Computed values

hybrid DFT (HSE06) gives orthorhombic Cs2AuBi in #63 (+1.5% biaxial strain in the (001) plane) a distance from bismuth to the furthest atom in its first coordination sphere of 2.749 Å and an εzz (z normal to the (001) plane) of -1.546 %.
DFT-PBEsol gives Bi2Te3 in Fdd2 (+1% biaxial strain in the (100) plane) a distance from bismuth to the furthest atom in its first coordination sphere of 3.318 Å and an εzz (z normal to the (100) plane) of -0.872 %.
DFT (r2SCAN) predicts that Bi2SbS4 in Imma has a distance from bismuth to the furthest atom in its first coordination sphere of 2.894 Å.
DFT (r2SCAN) predicts that orthorhombic Sc8AsPBi6 in #71 (-0.5% biaxial strain in the (100) plane) has a distance from bismuth to the furthest atom in its first coordination sphere of 3.087 Å and an εzz (z normal to the (100) plane) of 0.370 %.
DFT-PBEsol gives orthorhombic Sr2CaBi2 in #36 (+1% biaxial strain in the (001) plane) a distance from bismuth to the furthest atom in its first coordination sphere of 3.770 Å and an εzz (z normal to the (001) plane) of -1.848 %.
r²SCAN+D3(BJ) predicts that monoclinic Bi2AsSe2 in #12 (at 6 GPa) has a distance from bismuth to the furthest atom in its first coordination sphere of 3.008 Å and a ΔV/V0 of -11.10 %.
DFT (r2SCAN) predicts that α-bismuth oxide in #14 (+2% uniaxial strain along [100]) has a distance from bismuth to the furthest atom in its first coordination sphere of 2.868 Å and a mean ε_trans of -0.878 %.
r²SCAN+D3(BJ) gives monoclinic SnGeBi4Te8 in #8 (+1.5% uniaxial strain along [010]) a distance from bismuth to the furthest atom in its first coordination sphere of 3.290 Å and a mean ε_trans of -0.540 %.
DFT (r2SCAN) gives orthorhombic LaAuSbBi in #25 (-3% uniaxial strain along [001]) a distance from bismuth to the furthest atom in its first coordination sphere of 3.480 Å and a mean ε_trans of 1.173 %.
HSE06+D3 gives monoclinic Bi2Sb2STe5 in #10 (+0.5% biaxial strain in the (001) plane) a distance from bismuth to the furthest atom in its first coordination sphere of 3.175 Å and an εzz (z normal to the (001) plane) of -0.639 %.
DFT-PBEsol predicts that Ba2BiTaO6 in Pmm2 (-2% uniaxial strain along [010]) has a distance from bismuth to the furthest atom in its first coordination sphere of 2.387 Å and a mean ε_trans of 0.873 %.
DFT (r2SCAN) gives orthorhombic CoFeBi2O8 in #65 (+1.5% biaxial strain in the (100) plane) a distance from bismuth to the furthest atom in its first coordination sphere of 2.170 Å and an εzz (z normal to the (100) plane) of -0.870 %.
DFT (r2SCAN) gives orthorhombic CaLa2CoBi in #74 (-1% biaxial strain in the (001) plane) a distance from bismuth to the furthest atom in its first coordination sphere of 3.831 Å and an εzz (z normal to the (001) plane) of 0.655 %.
DFT-PBEsol gives monoclinic AgIn8Bi2 in #12 (-1.2% biaxial strain in the (100) plane) a distance from bismuth to the furthest atom in its first coordination sphere of 3.873 Å and an εzz (z normal to the (100) plane) of 1.961 %.
DFT (r2SCAN) predicts that monoclinic Bi3As5Te6 in #6 (-1% biaxial strain in the (001) plane) has a distance from bismuth to the furthest atom in its first coordination sphere of 3.226 Å and an εzz (z normal to the (001) plane) of 1.581 %.
HSE06+D3 gives monoclinic Bi4Te4SeS in #10 (-1.5% uniaxial strain along [010]) a distance from bismuth to the furthest atom in its first coordination sphere of 3.062 Å and a mean ε_trans of 0.514 %.